| Compound | Symmetry | Case | Functional | Remark | Electron effective mass [m0] |
|---|---|---|---|---|---|
| KSeO2F | P21/m | - | DFT (PBEsol) | doubtful | 0.98 |
| LiAcFeH6 | P3m1 | -1% uniaxial deformation along [0001] | hybrid DFT (HSE06) | - | 0.98 |
| BaSrHfS4 | Cmcm | - | DFT (PBEsol) | doubtful | 0.23 |
| rhombohedral BiAlO3 | R3c | -1% biaxial strain parallel to (10-10) | DFT (r2SCAN) | - | 0.37 |